First-principles data

According to RPBE, hydrogen atom occupying an interstitial hole at the (101) twin grain boundary in MnP-type NiSi (area per solute atom of 1.01 nm²) (remark: not checked against measurements) has a segregation energy from an interstitial site in bulk NiSi (negative if bound) (most stable site) of -0.68 eV.